{"formula": "B2SeS2", "sg": "I4_1md", "case": "(100) facet, terminated by B (out of BS), with S (out of BS) and B2Se2S2 beneath", "xc": "r2SCAN meta-GGA", "outer atoms move out from slab middle (B) [Å]": -0.35}
{"formula": "Sr5Al9", "sg": "R-3m", "case": "(0001) facet, terminated by half a layer of Sr, with Al beneath", "xc": "r2SCAN meta-GGA", "outer atoms move out from slab middle (Sr) [Å]": -0.63}